| crystal | space group | method | result |
|---|---|---|---|
| Zn₄Ir | C2/c | r2SCAN | ε′(633 nm) 0.45; imaginary permittivity ε″ at 633 nm 20 |
| BaNi2Al9 | P6/mmm | r2SCAN | ΔEf -0.4 eV atom⁻¹ |
| BaAuScSe3 | Cmcm | r2SCAN+rVV10 shifted to the HSE06 gap | real part of the refractive index for E ∥ a at 589 nm 3.16; RI at 589 nm (along b) 3.08; index of refraction for c-polarized light (589 nm) 3.36 |
| YNi2B | P6222 | r2SCAN | unscreened free-carrier plasma energy ħω_p 1.92 eV; minimum unscreened ħω_p over polarizations 1.71 eV; first (lowest) plasmon energy 14.19 eV; total solar absorptance of an opaque surface 44 %; luminous transmittance T_lum for a 10 nm thin film 23 %; bandwidth of hyperbolic dispersion 0.00 eV |
| K₂AgC₂O₆ | C2/m | r2SCAN | nearest-neighbour bond length d(C–O) 1.25 angstrom; nearest-neighbour bond length d(Ag–O) 2.15 angstrom; nearest-neighbour bond length d(K–O) 2.70 angstrom |
| AuRh₂Nb₃ | P4/mmm | r2SCAN | 400–700 nm absorption cross section per volume of a sphere in water in the small-particle limit 12 μm²/μm³; 700–1350 nm absorption cross section per volume of a sphere in water in the small-particle limit 3.9 μm²/μm³ |
| CrTeSe4 | C2/m | HSE06 | computed energy gap 0.1 eV |
| ordered Rb₀.₅Li₁.₅Te | C2/m | r2SCAN+rVV10 shifted to the HSE06 gap | refractive index n for 589 nm light polarised nearly normal to the b–c plane 2.25; RI at 589 nm (along b) 2.26; principal refractive index at 589 nm (axis inclined 6° to c) 2.27 |